DFT results

Task: estimate the DFT-r2SCAN result for V substituting for Hf in CaLa2HfO6 [R3] (1 in 4) (remark: doubtful: two programs disagree under PBEsol).
Answer: substitution energy E_sub 3.55 eV

Task: estimate the PET-OMat-S (machine-learned potential) result for Sb substituting for S (site 1 of 6) in WVS3Se [P3m1] (1 in 18) (remark: doubtful: it includes the strain energy of another functional's geometry).
Answer: substitution energy E_sub 2.11 eV

Task: estimate the DFT-PBEsol result for a Sb dopant on a Si site in Cu2MgS4Si [I-42m] (1 in 4).
Answer: substitution energy E_sub 2.52 eV

Task: estimate the r²SCAN+D4 result for an In dopant on a Cd site (site 1 of 3) in ordered Cd0.375Hg0.625Se [Pm] (1 in 6).
Answer: substitution energy E_sub 0.41 eV

Q: What does DFT-PBEsol give for a Cl dopant on a Br site (2-fold site) in Ag2Br4Pb [C2/m] (1 in 16)?
A: The substitution energy E_sub is -0.13 eV.

Task: estimate the r²SCAN+rVV10 result for Pb substituting for Al in AlSb [F-43m] (1 in 27).
Answer: substitution energy E_sub 1.41 eV

Q: What does DFT-HSE06 give for a Sn dopant on a Si site (8-fold site) in CaNi4Si6 [I-42m] (1 in 18)?
A: The substitution energy E_sub is 0.63 eV.

Q: What does PET-MAD-S 1.6 (machine-learned potential) give for a Sn dopant on an In site (next to 2 In and 8 Sb) in AsIn6Sb5 [P4mm] (1 in 12)?
A: The substitution energy E_sub is 0.21 eV.

Q: What does DFT-HSE06 give for a Zn dopant on an Al site in AlBaPdSr [R3m] (1 in 7)?
A: The substitution energy E_sub is 0.04 eV.

Q: What does DFT-r2SCAN give for Bi substituting for Te (site 2 of 3) in Cd4HgSe2Te3 [Cm] (1 in 9)?
A: The substitution energy E_sub is 1.43 eV.

Q: What does SevenNet-l3i5 (machine-learned potential) give for Se substituting for S (next to 2 Nb and 1 Ta) in a sheet of HfTaNb2S8 (1 in 24)?
A: The substitution energy E_sub is 0.27 eV.

Q: What does DFT-HSE06 give for a Cs dopant on a Ba site (8-fold site) in Ba3Sn2Zn2 [C2/m] (1 in 12) (remark: doubtful: it includes the strain energy of another functional's geometry)?
A: The substitution energy E_sub is 1.46 eV.